Computed values

Q: What does DFT-PBE give for the (010) face of MoPAs [Cmc2₁, #36] (11.6-Å-thick slab)?
A: The E_surf is 0.95 J m⁻².

Q: What does DFT-PBEsol give for the (001) face of CaC₂ (calcium dicarbide) [Cmcm, #63] (11.9-Å-thick slab) (remark: doubtful: it includes the strain energy of another functional's geometry)?
A: The E_surf is 1.31 J m⁻².

Q: What does DFT-r2SCAN give for the (001) face of NbIrSi (niobium iridium silicide) [Pnma, #62] (3.6-Å-thick slab)?
A: The E_surf is 2.65 J m⁻².

Task: estimate the PET-OMat-S (machine-learned potential) result for the (110) face of cubic gallium(III) antimonide (8.8-Å-thick slab).
Answer: E_surf 0.45 J m⁻²

Task: estimate the DFT-PBEsol result for the (111) surface of Ag [Fm-3m] (9.6 Å film) (remark: doubtful: it includes the strain energy of another functional's geometry).
Answer: E_surf 0.97 J m⁻²
Experiment gives Ag (Fm-3m) a mean surface energy of 1.14 J/m² (crystal-vapor).

Q: What does PET-OMAD-S (machine-learned potential) give for the (100) face of ordered Si₁.₅Ge₀.₅C [Imm2, #44] (6.4-Å-thick slab)?
A: The E_surf is 1.67 J m⁻².

Task: estimate the PET-MAD-S 1.6 (machine-learned potential) result for the (010) face of InGa₂Sb₃ (indium gallium antimonide) [Imm2, #44] (20.2-Å-thick slab).
Answer: E_surf 0.53 J m⁻²

Q: What does PW91 give for the (001) surface of rock-salt AgCl [Fm-3m] (10.9 Å film) (remark: doubtful: it includes the strain energy of another functional's geometry)?
A: The E_surf is 0.11 J m⁻².